B$_6$N$_5$As (Pmm2)
functional: MS0
mean atomic volume: 7.0 Å³ per atom

layered LiRhO$_2$
functional: vdW-DF-C09
mean atomic volume: 9.4 Å³ per atom

Ca3Y (Pm-3m)
functional: HSE06 hybrid DFT
lowest q = 0 optical phonon frequency ν$_{opt}$ (minus sign if imaginary): 117.0 cm⁻¹

TaPd$_2$Zn (Fmmm)
functional: PET-OMat-S (machine-learned potential)
max. Γ phonon freq. (computed cell): 213.7 cm⁻¹

Nb$_5$Cr (P4/mmm)
functional: WC
density of states within about 0.2 eV of the Fermi energy: 1.329 states/eV per atom

HfZrSnS6 (Cm), -1% biaxial strain in the (001) plane
functional: DFT-LDA
computed minimum vertical band gap: 1.181 eV

Cu$_2$VTe$_3$S (Cm)
functional: r2SCAN meta-GGA
density of states within about 0.4 eV of the Fermi energy: 0.471 states/eV per atom

LiAgGa2S4 (I-4)
functional: MACE-MPA-0 (machine-learned potential)
lowest q = 0 optical phonon frequency ν$_{opt}$ (minus sign if imaginary): 55.30 cm⁻¹

AuAl (P2$_1$3)
functional: HSE06 hybrid DFT
mean atomic volume: 16.6 Å³ per atom

PbMg$_3$Se$_2$Te$_2$ (Amm2)
functional: DFT-LDA
mean atomic volume: 30.0 Å³ per atom

BSi$_2$P (I$\bar{4}$2d)
functional: MS-PBEl
mean atomic volume: 15.3 Å³ per atom

monoclinic lanthanum scandium tantalum oxide (LaScTa2O8) (C2, monoclinic), -3% biaxial strain in the (100) plane
functional: GW (G₀W₀@HSE06)
computed minimum vertical band gap: 5.997 eV

CuSiNS (P63mc)
functional: DFT-LDA
mean atomic volume: 18.0 Å³ per atom

ZnTe (P6$_4$22), applied [0001]–[1$\bar{1}$00] shear of +6.75%
functional: GGA-PBEsol
computed E$_g$: 0.41 eV
measured: unstrained ZnTe (cubic, F-43m): band gap 2.26 eV (300 K)

Lu$_2$ZnSb (Amm2)
functional: rSCAN
density of states within about 0.2 eV of the Fermi energy: 0.548 states/eV per atom
average v$_F$: 4.292 10⁵ m/s

Zr$_3$IrCu$_2$Zn$_3$ (P$\bar{6}$2m)
functional: HSE06 hybrid DFT
formation energy: -0.35 eV atom⁻¹